DFT results

Compound & Space group & Method & Compression modulus [GPa] \\
\hline
Hf1 O8 Sn3 & Pmmm & r2SCAN meta-GGA & 214 \\
Hg3Mg5S5Se3 & P3m1 & DFT (PBEsol) & 54 \\